| Crystal | Space group | System | Functional | Remark | Result |
|---|---|---|---|---|---|
| amorphous In-Zn oxide (In:Zn = 1:3) | - | O atom (bonded to 1 In and 2 Zn; to 1 In and 3 Zn without the defect; 2.97 Å from the defect) at interstitial H (charge -1; as H on metal; nearest metals Zn at 1.6 Å, Zn at 1.7 Å, Zn at 2.0 Å, Zn at 2.6 Å and Zn at 3.4 Å) | HSE06 on r2SCAN geometries | such values missed their lab check; a learned potential made the glass; usually not the lowest form at this charge; the sign means little, as η is near 1 | oxygen-17 quadrupolar coupling C_Q -2.57 MHz |
| gas-phase ligand exchange Cu(P(CH3)3)(acac) + Al(CH3)3 → Cu(P(CH3)3)(CH3) + Al(acac)(CH3)2 | - | acac: acetylacetonate | ωB97X-D3(BJ) | - | length of the newly formed Cu–C bond in the first product 1.94 angstrom; Mayer bond index for the Cu-C bond formed in the first product 1.05; Hirshfeld charge q(Cu) in the first product 0.18 e; d(Al–O) of the new bond in the second product 1.85 angstrom; Mayer bond index for the Al-O bond formed in the second product 1.34; q_Hirshfeld(Al) in product 2 0.50 e |
| amorphous InGaZnO4 (cooled at 270 K/ps) | - | Ga atom (bonded to 4 O; 3.55 Å from the defect) at an O vacancy with one H 2.1 Å away (charge -1; as H on metal; the missing O was bonded to 1 Ga and 3 Zn; the metals nearest to the vacant site are Ga at 1.7 Å, Zn at 1.8 Å, Zn at 2.0 Å, Zn at 2.6 Å and Zn at 2.7 Å) | HSE06 on r2SCAN geometries | such values missed their lab check; a learned potential made the glass; it may ionize in a larger cell; metals trap two of the electrons, and in HSE06 such forms are almost never as stable as charge +1; includes a lasting rearrangement of the glass; the sign means little, as η is near 1 | ⁷¹Ga quadrupolar coupling constant C_Q -13.4 MHz |
| amorphous gallium zinc oxide with an atomic Ga:Zn ratio of 1:1 | - | Ga atom (with a share of the trapped electrons; neighbours O at 1.87, 1.92 and 2.12 Å; nearest metal Ga at 2.59 Å; 4.32 Å from the defect) at interstitial H (charge -1; as a hydroxyl; nearest metals Zn at 2.2 Å, Zn at 2.4 Å, Ga at 2.5 Å, Ga at 3.0 Å and Ga at 3.0 Å) | LAK on r2SCAN geometries | such values missed their lab check; a learned potential made the glass; metals trap two of the electrons; includes a lasting rearrangement of the glass | ⁷¹Ga quadrupolar coupling constant C_Q -34.8 MHz; quadrupolar asymmetry parameter ηQ 0.86 |
| aqueous OH⁻-mediated cleavage of Si-B in SiF₃-BH₃⁻, a cluster mimicking B-doped silicon | - | 3 further explicit waters, etchant at 1 mol/L, associative path | DLPNO-CCSD(T)/CBS//B3LYP-D4 plus ωB97M-V/SMD solvation | this method missed its lab check; the change with temperature is unreliable; continuum solvation is poor at so high a charge | base-10 logarithm of the per-bond Eyring rate in s⁻¹ at 80 °C and an etchant concentration of 1 mol L⁻¹ -6.6 |
| HfZrO₄ (HZO) | Pc | complex of an oxygen vacancy and lanthanum replacing hafnium, an ordered alloy, in its lowest form at each charge | HSE06 | not checked against measurements | lowest diagonal component of the elastic dipole tensor in its principal axes, for charge state +1 and a Fermi level at the valence band edge (positive if it swells the crystal) 8.4 eV; median eigenvalue of Pij for q = +1 and EF = Ev (positive = lattice expansion) 12.7 eV; largest principal elastic dipole component, q = +1, Fermi level referenced to and set at the VBM (positive sign for lattice dilation) 14.7 eV |
| SiHCl₂ adsorbed on the CO-precovered Si-terminated CoSi₂(111) surface (3.6 CO/nm²) | - | 1.12 nm² cell | RPBE//rev-vdW-DF2 | the same calculation in rev-vdW-DF2 missed its lab check on clean surfaces | ΔEf (vs. HCl(g), SiH₄(g), H₂(g)) -1.27 eV; E_ads − E_ads(clean surface), positive if weaker 0.47 eV |
| gas-phase reaction Ti(nPr)(OMe)3 → Ti(OMe)3 + nPr | - | - | PBE0-D3(BJ) | - | ΔS_rxn at 298 K and 1 bar 198 J/(mol K) |